crystal  space group  system  method  minimum optical phonon frequency ω_min at the Γ point (imaginary modes negative) [1/cm]
GeSi5  Pmma  at 3 GPa  DFT (PBE)  81.00
monoclinic AlGaPSb  Pm, #6  -  MACE-MPA-0 (machine-learned potential)  58.18